1. BaAu2 (space group P6/mmm, #191), (11-20)-oriented surface, 12.0 Å film: PBEsol mean distance to the nearest neighbour 2.969 Å, distance between the film's outermost nuclei 9.602 Å, shortest distance between two atoms 2.750 Å
2. Hf2TiCN2 (space group P3m1), (11-20) surface, 9.5 Å film: PBEsol work function 3.31 eV